Relaxed structures from a DFT study of one CO2 molecule on free-standing monolayer 1H-MoS2 with a hole of one ring (three Mo and three S columns)

They can include metastable forms, forms that only their symmetry keeps from distorting, and reference structures, such as a clean host or a free molecule. Many lattices were held, and may come from another functional. Learned potentials proposed many of the starting structures, and made any amorphous part.

A sheet (1 C, 24 Mo, 2 O and 48 S atoms), relaxed in r2SCAN+rVV10:
75
Lattice="14.2902 8.2505 0 -14.2902 8.2505 0 0 0 17" pbc="T T F"
S -6.342 3.723 6.942
S 3.191 3.667 6.945
S -4.735 6.422 6.939
S 4.772 6.476 6.948
S 7.959 6.481 6.929
S -9.551 9.24 6.945
S -6.33 9.205 6.947
S -3.156 9.193 6.945
S 0.02 9.208 6.942
S 6.348 9.231 6.947
S 9.578 9.218 6.932
S 3.159 9.25 6.941
S -4.732 11.964 6.927
S -1.553 11.997 6.931
S -3.097 3.547 6.983
S 0.051 3.536 7
S 6.371 3.718 6.95
S -1.559 6.396 6.951
S 1.609 6.427 6.955
S -7.954 6.49 6.956
S 11.235 6.527 6.981
S -11.237 6.588 7.001
S 4.724 12.014 6.953
S 1.489 12.107 6.985
Mo 3.225 1.9 8.513
Mo -1.489 4.524 8.507
Mo 1.608 4.547 8.51
Mo -7.946 4.646 8.497
Mo -4.716 4.584 8.492
Mo 4.772 4.638 8.504
Mo 7.977 4.645 8.49
Mo -3.153 7.342 8.498
Mo -9.581 7.43 8.511
Mo -6.324 7.365 8.501
Mo 0.016 7.357 8.497
Mo 3.181 7.401 8.502
Mo 6.368 7.386 8.505
Mo 9.55 7.406 8.476
Mo 11.156 9.951 8.513
Mo -7.922 10.124 8.504
Mo -4.744 10.132 8.503
Mo -1.57 10.132 8.49
Mo 7.954 10.135 8.491
Mo 1.577 10.185 8.494
Mo 4.747 10.16 8.499
Mo -3.136 12.877 8.476
Mo -0.13 12.997 8.514
Mo 3.138 13.012 8.509
O 12.721 8.67 9.078
O -0.454 14.995 9.075
C 12.776 7.416 9.285
S -3.104 3.546 10.014
S 0.052 3.568 10.034
S -6.337 3.72 10.045
S 6.383 3.725 10.047
S -1.56 6.406 10.049
S 1.607 6.438 10.049
S -7.944 6.483 10.05
S -11.208 6.574 10.036
S 11.342 6.587 10.002
S -3.149 9.194 10.05
S 0.018 9.213 10.045
S 1.484 12.102 10.016
S 3.196 3.675 10.072
S -4.731 6.416 10.056
S 4.771 6.478 10.06
S 7.983 6.475 10.054
S -9.543 9.241 10.073
S -6.328 9.204 10.06
S 6.353 9.237 10.051
S 9.548 9.197 10.056
S 3.156 9.256 10.057
S -4.725 11.986 10.053
S -1.586 11.981 10.056
S 4.733 12.008 10.05

A sheet (1 C, 24 Mo, 2 O and 48 S atoms), relaxed in r2SCAN+rVV10:
75
Lattice="14.2902 8.2505 0 -14.2902 8.2505 0 0 0 17" pbc="T T F"
S 3.185 3.629 6.939
S -4.745 6.381 6.94
S 4.763 6.43 6.949
S 7.958 6.427 6.928
S -9.554 9.194 6.939
S -6.34 9.161 6.949
S 3.154 9.201 6.94
S 9.529 9.168 6.925
S -4.746 11.929 6.928
S -1.586 11.919 6.925
S -3.119 3.509 6.991
S 0.038 3.521 6.986
S -6.353 3.686 6.95
S 6.368 3.677 6.959
S -7.959 6.444 6.961
S -1.57 6.358 6.954
S 1.601 6.386 6.961
S -11.221 6.524 6.986
S -3.165 9.145 6.953
S 0.015 9.156 6.951
S 6.338 9.188 6.953
S 1.479 12.045 6.991
S 4.722 11.962 6.954
S 11.384 6.573 7.1
Mo 3.226 1.862 8.506
Mo -1.495 4.488 8.503
Mo 1.603 4.501 8.506
Mo -7.957 4.6 8.505
Mo -4.736 4.554 8.503
Mo 4.762 4.593 8.505
Mo 7.975 4.604 8.503
C 12.503 7.219 8.481
Mo -6.331 7.324 8.505
Mo -3.166 7.296 8.504
Mo 0.005 7.31 8.505
Mo 6.363 7.335 8.503
Mo -9.59 7.389 8.505
Mo 3.177 7.356 8.505
Mo 9.504 7.375 8.498
O 12.588 8.585 8.477
Mo 11.117 9.895 8.497
Mo -7.932 10.078 8.505
Mo -4.757 10.093 8.503
Mo -1.573 10.076 8.502
Mo 1.576 10.123 8.503
Mo 4.736 10.111 8.504
Mo 7.94 10.101 8.503
Mo -3.152 12.794 8.498
Mo -0.163 12.931 8.497
Mo 3.14 12.963 8.503
O -0.562 14.859 8.477
S 11.398 6.581 9.879
S -3.119 3.504 10.011
S 0.037 3.52 10.022
S -7.958 6.443 10.05
S 1.6 6.387 10.05
S -11.222 6.523 10.022
S 1.475 12.048 10.011
S 3.185 3.63 10.072
S -6.352 3.684 10.057
S 6.37 3.678 10.05
S -4.744 6.38 10.068
S -1.571 6.357 10.055
S 4.765 6.431 10.06
S 7.964 6.429 10.075
S -3.164 9.147 10.053
S -9.553 9.194 10.072
S -6.338 9.161 10.06
S 0.015 9.158 10.057
S 3.153 9.202 10.068
S 6.339 9.187 10.053
S 9.534 9.166 10.073
S -4.741 11.933 10.075
S -1.586 11.924 10.073
S 4.721 11.962 10.055
